DFT results

With r2SCAN+rVV10, we obtain for AlHf4Se4S4 (F-43m) an average volume per atom of 22.7 Å3/atom.
Calculations on Ca2ScNbSi2O10 (P-1) with PBE0 yield an average volume per atom of 12.2 Å3/atom.